{"formula": "stack of SiO2 on Si(001) (model 3)", "case": "at interface 2", "xc": "HISS", "remark": "one small model of the interface; the same calculation in HSE06 missed its lab check", "valence band offset (VBM of Si less that of amorphous SiO2) [eV]": 4.64, "conduction band offset (CBM of amorphous SiO2 less that of Si) [eV]": 2.49}
{"formula": "a stack of amorphous Al2O3 on amorphous Si3N4", "case": "interface 1", "xc": "TASK", "remark": "one small model of the interface; the same calculation in HSE06 missed its lab check", "valence band offset (VBM of amorphous Si3N4 less that of amorphous Al2O3) [eV]": 2.56, "conduction band offset (CBM of amorphous Al2O3 less that of amorphous Si3N4) [eV]": -0.96}
{"formula": "stack of amorphous Al2O3 on monolayer WSe2", "case": "at interface 2", "xc": "TASK", "remark": "one small model of the interface; the same calculation in HSE06 missed its lab check", "valence band offset (VBM of monolayer WSe2 less that of amorphous Al2O3) [eV]": 1.66, "conduction band offset (CBM of amorphous Al2O3 less that of monolayer WSe2) [eV]": 2.97}
{"formula": "stack of Al2O3 on cation-terminated In0.5Ga0.5As(001)", "case": "interface 1, the upper cation-terminated (001) face of In0.5Ga0.5As against Al2O3", "xc": "TASK", "remark": "one small model of the interface; the alloy is an ordered stand-in; the same calculation in HSE06 missed its lab check", "valence band offset (VBM of In0.5Ga0.5As less that of amorphous Al2O3) [eV]": 1.89, "conduction band offset (CBM of amorphous Al2O3 less that of In0.5Ga0.5As) [eV]": 3.40}
{"formula": "monolayer H-MoTe2 on a polar monolayer of α-In2Se3-type Ga2S3", "case": "1×1 on 1×1 cells, the polar layer strained to fit, the polar layer's dipole towards H-MoTe2, which lies on its fourfold side", "xc": "r2SCAN+rVV10", "remark": "not checked against measurements", "valence band offset (H-MoTe2's edge minus the polar layer's) [eV]": 0.364, "valence band edge of H-MoTe2 relative to the vacuum below the polar layer [eV]": -6.683, "conduction band edge of H-MoTe2 relative to the vacuum below the polar layer [eV]": -5.488}
{"formula": "Si(001) substrate with a Si4O5N2 overlayer", "case": "at interface 1", "xc": "HSE06 hybrid DFT", "remark": "one small model of the interface; this method missed its lab check", "valence band offset (VBM of Si less that of amorphous Si4O5N2) [eV]": 2.49, "conduction band offset (CBM of amorphous Si4O5N2 less that of Si) [eV]": 2.38}
{"formula": "1L-BN on polar 1L-CuInP2Se6", "case": "√7×√7 BN on the Cu side of the 1×1 polar layer, rotated 19°, polar layer strained to match and polarized toward the interface", "xc": "optB86b-vdW", "remark": "not checked against measurements", "valence band offset (BN's edge minus the polar layer's) [eV]": -0.388, "valence band edge of BN relative to the vacuum below the polar layer [eV]": -6.470}
{"formula": "Si(110)/SiO2/HfO2 stack on the silicon substrate", "case": "interface 1, the upper (110) face of Si against SiO2", "xc": "TASK", "remark": "one small model of the interface; the same calculation in HSE06 missed its lab check", "valence band offset (VBM of Si less that of amorphous SiO2) [eV]": 3.36, "conduction band offset (CBM of amorphous SiO2 less that of Si) [eV]": 4.13}